scandium digermanide (space group Cmcm), (111)-oriented surface
functional: DFT-r2SCAN
electron work function: 4.14 eV

Fe5SiB2 (space group I4/mcm), (001) surface
functional: DFT-r2SCAN
electron work function: 4.69 eV

Nb19Ge5 (space group P2/m), (11-5) surface
functional: DFT-r2SCAN
electron work function: 3.83 eV

Hf₂TiPt₂AuZn₃ (space group Cmcm), (130)-oriented surface
functional: DFT-PBEsol
electron work function: 4.35 eV

TaW₂B (space group I4₁/amd), (118)-oriented surface
functional: DFT-r2SCAN
electron work function: 4.25 eV

HfCu (space group P4/nmm), (102) surface
functional: r2SCAN+D4
electron work function: 4.11 eV

Na₂Pt₃Sb (space group R-3m), (0001)-oriented surface
functional: DFT-r2SCAN
electron work function: 3.53 eV

VMn₂Co₃Ge₂P (space group Amm2), (140)-oriented surface
functional: DFT-r2SCAN
electron work function: 4.46 eV

Y₂Tc₃Rh (space group P6₃/mmc), (10-11)-oriented surface
functional: DFT-PBEsol
electron work function: 3.34 eV

Sr₃Bi₂O (space group Cmcm), (130)-oriented surface
functional: r2SCAN+rVV10
electron work function: 3.79 eV

Ge2Te3 (space group R-3m), (01-15) surface
functional: r2SCAN+rVV10
electron work function: 5.16 eV

Pt2Ag (space group P-3m1), (01-14) surface
functional: r2SCAN+rVV10
electron work function: 5.43 eV